Simulation summary

tetragonal Al$_{8}$Ge (space group I4/mmm, no. 139) by HSE06 → average DOS within approximately ±0.2 eV of the Fermi level 0.354 states/eV per atom
cubic HfRuNi$_{4}$ (space group F$\bar{4}$3m, no. 216) by PBEsol → average DOS within approximately ±0.2 eV of the Fermi level 1.374 states/eV per atom, DOS spin polarization near E$_{F}$ -41.68 %, maximum local spin moment 0.563 μ_B
Y2CoPdC (space group P4/mmm), +2% biaxial strain in the (001) plane by PBEsol+SOC → average DOS within approximately ±0.2 eV of the Fermi level 0.481 states/eV per atom
La2RhIn4Ge2 (space group I4/mmm) by rev-vdW-DF2 → average DOS within approximately ±0.2 eV of the Fermi level 0.461 states/eV per atom